{"formula": "wurtzite GaN", "sg": "P63mc", "case": "B on Ga's site next to Ca on Ga's site, charge 0, spin 1/2, about Cs symmetry, nucleus: Ga with 4 N at 1.92 to 2.02 Å, 5.25 Å from the atom with the most spin, mean of 2 alike", "xc": "r²SCAN on HSE06 geometries", "remark": "the isotropic part lacks core polarization; in a test radical the isotropic part was over 25% off the all-electron value", "isotropic ⁶⁹Ga hyperfine coupling a [MHz]": -10.7, "axial ⁶⁹Ga hyperfine coupling b (A∥ = a + 2b) [MHz]": 0.77}